Computed values

B1 aluminum nitride(110) surface, 21.5 Å film by PBEsol -> surface energy per unit area 3.39 J m⁻²
fluorite-type LuH2 (Fm-3m), (110) surface, 8.8 Å film by r2SCAN -> E_vac − EF 1.73 eV